{"compound": "Hf3Ir2Ga3", "space_group": "P-62m", "method": "DFT (r2SCAN)", "CIELAB lightness": 79, "redness (a*)": -1, "colour coordinate b*": 4, "CIE 1976 a,b chroma": 4}